crystal	theory	remark	result
hexagonal CaP(10-10)/cubic AlP(110) interface	r²SCAN+rVV10	-	ideal work of separation (W_sep) 1.30 J/m2; shortest nearest-neighbour distance across the interface 2.39 Å; interface dipole Δ -1.62 eV
Pm-3m HfRu(100) on P63/mmc WS2(0001)	r²SCAN+rVV10	this method failed a lab check: work of separation	ideal work of separation (W_sep) 1.85 J/m2